According to ensemble Monte Carlo (on r²SCAN's valleys corrected by HSE06), corundum-type gallium(III) oxide (bands: hse06, direction: fastest, kelvin: 300, field: 100, length: 50) has a transient electron drift velocity averaged over the initial 50 nm at 100 kV/cm of 1.37 10⁷ cm/s and a Monte Carlo electron mobility along the field of 380 cm² V⁻¹ s⁻¹.
According to DFT (r2SCAN), the Ni-Ru-Zn compound Ni6RuZn (#141) has a density of 9.56 g/cm^3, an energy relative to competing phases of 45 meV per atom, a cohesive energy per atom of 4.48 eV per atom and a N(EF) of 0.66 per eV per atom.
According to DFT (r2SCAN), the Nb-Co-Zn compound NbCo4Zn4 (#139) has a volume per atom of 12.9 Å³ per atom.
According to r²SCAN+rVV10, ZrOSe (#198) has a bulk modulus B of 137 GPa.
According to DFT (r2SCAN), the (01-12) facet of V2C (divanadium carbide) (#164) has a specific surface energy of 2.90 J m-2.
At the DFT (r2SCAN) level, the (331) surface of ZrW2 (Fd-3m) shows an electron work function of 3.73 eV.
At the r²SCAN+rVV10 level, OsSbS (#43) (no spin) shows a volume per atom of 18.5 Å³ per atom.
According to DFT (r2SCAN), NbSiP (#12) has a volume per atom of 15.7 Å³ per atom.
At the hybrid DFT (HSE06) level, LiTaO2 (lithium tantalum oxide) (#187) shows a calculated direct band gap of 2.69 eV.
According to DFT (r2SCAN), Ca3WO6 (tricalcium tungstate) (#148) has a bulk modulus B of 119 GPa.
According to DFT (r2SCAN), the Sc-Fe-Os-Al compound ScFeOs2Al2 (#164) has a total magnetic moment per atom of 0.00 μB/atom.
At the DFT (r2SCAN) level, orthorhombic iridium monosilicide shows a bulk modulus B of 227 GPa.